First-principles data

## orthorhombic KAu₄Sn₆ in Fddd, r²SCAN geometry, a < b < c setting
r2SCAN + Boltzmann transport with a constant relaxation time results
remark: this method missed its lab check on Hall coefficients for a constant mean free path; so anisotropic that a polycrystal's value can lie far from the mean
low-field Hall coefficient R_0 for H ∥ a at T = 295 K: 7.84 ×10⁻¹⁰ m³/C
initial slope dρ_H/dB of the ordinary Hall resistivity for B ∥ b at 295 K (negative if electron-like): 11.0 ×10⁻¹⁰ m³/C
initial slope dρ_H/dB of the ordinary Hall resistivity at 295 K for B ∥ c (negative if electron-like): 1.76 ×10⁻¹⁰ m³/C
ordinary Hall coefficient R_0 in the weak-field limit at 295 K, averaged over directions (negative for electron-like carriers): 6.88 ×10⁻¹⁰ m³/C

## NaAuIn2 in Cmcm, r2SCAN structure, axes a < c < b
r2SCAN with spin–orbit coupling + Boltzmann transport with a constant mean free path results
remark: the same calculation in r2SCAN missed its lab check; the mean Hall coefficient's sign depends on the scattering that is assumed
low-field Hall coefficient R_0 for H ∥ a at T = 295 K: -1.25 ×10⁻¹⁰ m³/C
initial slope dρ_H/dB of the ordinary Hall resistivity for B ∥ b at 295 K (negative if electron-like): 1.28 ×10⁻¹⁰ m³/C
initial slope dρ_H/dB of the ordinary Hall resistivity at 295 K for B ∥ c (negative if electron-like): 0.065 ×10⁻¹⁰ m³/C
ordinary Hall coefficient R_0 in the weak-field limit at 295 K, averaged over directions (negative for electron-like carriers): 0.032 ×10⁻¹⁰ m³/C

## hexagonal BaZnGe in P6₃/mmc, crystal structure from r2SCAN
LAK + Boltzmann transport with a constant relaxation time results
remark: the same calculation in r2SCAN missed its lab check on Hall coefficients for a constant mean free path; the mean Hall coefficient's sign depends on the scattering that is assumed; so anisotropic that a polycrystal's value can lie far from the mean
low-field Hall coefficient R_0 for H ∥ a at T = 295 K: -6.66 ×10⁻¹⁰ m³/C
initial slope dρ_H/dB of the ordinary Hall resistivity at 295 K for B ∥ c (negative if electron-like): 96.7 ×10⁻¹⁰ m³/C
ordinary Hall coefficient R_0 in the weak-field limit at 295 K, averaged over directions (negative for electron-like carriers): 27.8 ×10⁻¹⁰ m³/C

## hexagonal YMgAl in P6̄2m, crystal structure from r2SCAN
r2SCAN with spin–orbit coupling + Boltzmann transport with a constant relaxation time results
remark: the same calculation in r2SCAN missed its lab check on Hall coefficients for a constant mean free path; the mean Hall coefficient's sign depends on the scattering that is assumed; so anisotropic that a polycrystal's value can lie far from the mean
low-field Hall coefficient R_0 for H ∥ a at T = 295 K: -13.1 ×10⁻¹⁰ m³/C
initial slope dρ_H/dB of the ordinary Hall resistivity at 295 K for B ∥ c (negative if electron-like): 50.2 ×10⁻¹⁰ m³/C
ordinary Hall coefficient R_0 in the weak-field limit at 295 K, averaged over directions (negative for electron-like carriers): 8.02 ×10⁻¹⁰ m³/C